| compound | symmetry | case | theory | remark | result | expt. |
|---|---|---|---|---|---|---|
| SnSi8C | R3m, No. 160 | -2.4% [11-20] uniaxial strain, lateral dimensions fixed | HSE06 | - | computed VBM–CBM gap 0.0 eV | - |
| GaAl5P5As | Pmm2, No. 25 | - | GFN1-xTB (tight binding) | - | Debye temperature derived from elastic moduli 428.3 K | - |
| Sn4Pb4SeTe7 | R3m, No. 160 | - | rSCAN | doubtful | hole effective mass (harmonic mean over directions) 0.090 m₀ | - |
| chalcopyrite CuAlSe2 | I-42d | +3% biaxial strain in the (100) plane | DD-r²SCANH | - | computed lowest direct bandgap 2.219 eV | unstrained CuAlSe2 (I-42d): band gap = 2.6 eV |
| ZrVS2 (zirconium vanadium sulfide) | Pmma, No. 51 | keeping the ZrTiS2 lattice | HSE06 | - | computed VBM–CBM gap 0.0 eV | - |
| Au2CdSiSe4 | I-42m | - | PET-MAD-S 1.6 (machine-learned potential) | - | formation enthalpy -0.3 eV/atom | - |
| VMo2TaS8 (vanadium molybdenum tantalum sulfide) | P3m1, No. 156 | - | r²SCAN+rVV10 | - | cell volume per atom 18 Å³ per atom | - |
| TaNbSe | P4mm | - | rVV10 | without LO-TO splitting | maximum zone-center phonon frequency (no LO-TO splitting) 244 1/cm | - |
| ordered Mg0.125Zn0.875O | Cm, No. 8 | +1.6% biaxial strain in (100), no Poisson relaxation | vdW-DF-C09 | - | CBM effective mass 0.17 m₀ | - |
| CoAl2 | I4/mmm | on the lattice of RuAl2 | r2SCAN | - | net magnetization 0.3 μ_B/atom | - |
| HfNb3Mo3Al intermetallic | R3, No. 146 | - | MACE-MPA-0 (machine-learned potential) | without LO-TO splitting | maximum zone-center phonon frequency (no LO-TO splitting) 256 1/cm | - |
| SrBi2TiO6 | R3 | - | SCAN | - | hole effective mass (harmonic mean over directions) 2.616 m₀; median photon energy of the optical transitions 5.760 eV | - |
| TiS5 (titanium sulfide) | Cmcm, No. 63 | - | r2SCAN | doubtful: it includes the strain energy of another functional's geometry | formation enthalpy -0.7 eV/atom | - |
| NaAc2OsSe6 (sodium actinium osmium selenide) | Fm-3m, No. 225 | - | r²SCAN+SOC | - | near-Fermi-level density of states (DOS, window half-width ≈ 0.2 eV) 0.852 states/eV per atom | - |
| PbCdMg3SeTe4 | Cm, No. 8 | - | evGW0@r²SCAN | - | computed VBM–CBM gap 2.5 eV | - |
| Na5BiO5 | C2/m | - | AM05 | - | computed VBM–CBM gap 1.0 eV | - |